Simulation summary

We ran r²SCAN+SOC on neutral Hᵢ in tungsten (32-atom supercell) and found that its density of states within about 0.4 eV of the Fermi energy is 0.402 states/eV per atom.

We ran PBE on Zr₂CN in R3̄m, rhombohedral and found that its density of states within about 0.4 eV of the Fermi energy is 0.273 states/eV per atom.

We ran r2SCAN on neutral V_{Cu} in cupric oxide in P4₂/mmc, tetragonal (32-atom supercell) and found that its density of states within about 0.4 eV of the Fermi energy is 0.514 states/eV per atom.

When neutral V_{Se} (site 2 of 4) in TiPtSe₄ in P3̄m1, trigonal (36-atom supercell) is calculated with PBE+D3(BJ), the density of states within about 0.4 eV of the Fermi energy is 0.337 states/eV per atom.

When ordered Ba₀.₅Sr₀.₅Bi₃ in P4/mmm, tetragonal is calculated with PBEsol+D3(BJ), the density of states within about 0.4 eV of the Fermi energy is 0.561 states/eV per atom.

We ran PBE on Sb substituting for V in rutile VO2 in P42/mnm (1 in 8) and found that its density of states within about 0.4 eV of the Fermi energy is 0.548 states/eV per atom.

We ran r2SCAN on Bi_{Sr} in Sr₂TiTaO₆ in P4/mmm, tetragonal (doped with 12.5% bismuth) and found that its density of states within about 0.4 eV of the Fermi energy is 0.259 states/eV per atom.

We ran LDA on hexagonal close-packed lithium metal and found that its density of states within about 0.4 eV of the Fermi energy is 0.470 states/eV per atom.

When neutral Mo_{S} (next to 2 Mo and 1 W) in TaWMo₂S₈ in Pmm2, orthorhombic (24-atom supercell) is calculated with r²SCAN+rVV10, the density of states within about 0.4 eV of the Fermi energy is 0.226 states/eV per atom.

When a neutral C interstitial in Si4GeC3 in P-43m (32-atom cell) is calculated with r2SCAN (remark: doubtful), the density of states within about 0.4 eV of the Fermi energy is 0.180 states/eV per atom.

We ran LDA on N substituting for C in Ta3AlC2 in P63/mmc (25% N) and found that its density of states within about 0.4 eV of the Fermi energy is 0.289 states/eV per atom.

When neutral V_{S} (site 3 of 4) in Mo₃ReS₈ in Pmm2, orthorhombic (24-atom supercell) is calculated with rev-vdW-DF2 (remark: doubtful), the density of states within about 0.4 eV of the Fermi energy is 0.335 states/eV per atom.

We ran PBE on a neutral Cu vacancy in CuS2 in Pa-3 (24-atom cell) and found that its density of states within about 0.4 eV of the Fermi energy is 0.505 states/eV per atom.

We ran LDA on neutral Te_{Se} (site 1 of 4) in TaW₃Se₄Te₄ in P3m1, trigonal (36-atom supercell) and found that its density of states within about 0.4 eV of the Fermi energy is 0.238 states/eV per atom.

We ran TPSS on a neutral La vacancy in LaIrGe3 in I4mm (25-atom cell) and found that its density of states within about 0.4 eV of the Fermi energy is 0.345 states/eV per atom.

We ran optB88-vdW on O_{N} (next to 2 Ti and 4 Zr) in ZrTiN in Cmmm, orthorhombic (doped with 25% oxygen) and found that its density of states within about 0.4 eV of the Fermi energy is 0.575 states/eV per atom.

We ran PBEsol on ordered Hf₀.₆Ti₀.₄N in R3̄m, rhombohedral and found that its density of states within about 0.4 eV of the Fermi energy is 0.342 states/eV per atom.

We ran PBE on Sb_{P} in LiFeP in P4/nmm, tetragonal (doped with 25% antimony) and found that its density of states within about 0.4 eV of the Fermi energy is 0.551 states/eV per atom.

When a neutral H interstitial in W2GeSi3 in Cmmm (24-atom cell) is calculated with PBEsol, the density of states within about 0.4 eV of the Fermi energy is 0.170 states/eV per atom.

When Nb₂CN in Amm2, orthorhombic is calculated with r²SCAN+rVV10, the density of states within about 0.4 eV of the Fermi energy is 0.484 states/eV per atom.

We ran LAK on Zr_{Ti} in α-titanium(III) oxide (doped with 25% zirconium) (remark: doubtful) and found that its density of states within about 0.4 eV of the Fermi energy is 0.347 states/eV per atom.

We ran PBE+SOC on Ge substituting for Ru in Ta3Nb3Ru2C4 in P-3m1 (25% Ge) and found that its density of states within about 0.4 eV of the Fermi energy is 0.534 states/eV per atom.

When Ti_{Ta} in TaNb₃CN₃ in P4mm, tetragonal (substituted fraction x = 1/4) is calculated with LDA, the density of states within about 0.4 eV of the Fermi energy is 0.406 states/eV per atom.

We ran PBEsol on neutral V_{Se} in pyrite-type palladium diselenide (24-atom supercell) and found that its density of states within about 0.4 eV of the Fermi energy is 0.604 states/eV per atom.